fluorine substituting for oxygen in amorphous indium gallium zinc oxide (In:Ga:Zn = 3:2:1) (O site with Ga–O = 1.82 Å, Zn–O = 1.88 Å and In–O = 2.14 Å before defect formation) was studied in HISS (remark: a learned potential made the glass; not checked against measurements; one site in one model), where its Fermi level, counted upwards from the conduction band minimum, at which the ion takes two electrons and parts into a neutral O vacancy and a distant ion (charge +1) equals 0.29 eV.

Within binary-encounter-Bethe (BEB) theory on G0W0 levels//ωB97X-D3(BJ), gaseous Mo(CO)(N2) (name: carbonyl(dinitrogen)molybdenum) (remark: not checked against measurements; a ground state's spin is unsure) is found to have a rate coefficient for ionization by electron impact (Maxwell–Boltzmann distribution, k_BT_e = 2 eV) of 1.9e-15 m³/s, a rate coefficient for ionization by electron impact (Maxwell–Boltzmann distribution, k_BT_e = 3 eV) of 8.5e-15 m³/s, a rate coefficient for ionization by electron impact (Maxwell–Boltzmann distribution, k_BT_e = 5 eV) of 3.4e-14 m³/s and a rate coefficient for ionization by electron impact (Maxwell–Boltzmann distribution, k_BT_e = 10 eV) of 1.2e-13 m³/s.